r2SCAN+rVV10 gives the band of the Hf-N stretch of N bonded to two C and Hf (mixed with the torsion of CH3 bonded to C; one mode per cell) at the reacting site after the step O-H* + Hf(NEt2)4 → O-Hf(NEt2)3* + HNEt2 on low-cristobalite SiO2(101) (single-silanol coverage: 4.9 nm⁻²) (supercell cross-section 1.6 nm²) (remark: such values missed their lab check in r2SCAN+rVV10; the product may have lower forms; less sure, as it couples to atoms that were held) an ω_harm of 320 cm⁻¹ and an ω_harm (D in place of H) of 287 cm⁻¹.